According to harmonic transition-state theory on r²SCAN+rVV10//rev-vdW-DF2, the decomposition of adsorbed Rh(cyclo[C(CHCH3)CHCHCHCH])(1,3-cyclohexadiene) to adsorbed Rh(1,3-cyclohexadiene) and adsorbed cyclo[C(CHCH3)CHCHCHCH] on the (100) surface of rhodium (chd: 1,3-cyclohexadiene) (remark: the same calculation in rev-vdW-DF2 missed its lab check on barriers; a bond is so stretched that an adsorbate may be little more than its pieces; an adsorbate's ring lies on the surface, and has nearly left its metal; the barrier may be far too high, as the path may not begin at the reactant's lowest pose; the path may not begin at the reactant's pose; DFT didn't follow the whole path) has a log10 of the forward rate constant in s⁻¹ at 200 °C of 6.9, a log10 of the forward rate constant in s⁻¹ at 300 °C of 7.9 and a log10 of the forward rate constant in s⁻¹ at 400 °C of 8.6.